We ran PBEsol on AgBP2S6 [C2] and found that its hole eff. mass (directional harmonic avg.) is 0.883 m_e.
We ran PBEsol on Be2 C1 Ca1 S1 [#156] and found that its hole eff. mass (directional harmonic avg.) is 0.493 m_e.